With r2SCAN, we obtain for Ca₆ZrO₈ (Fm3̄m) a static dielectric constant κ of 13.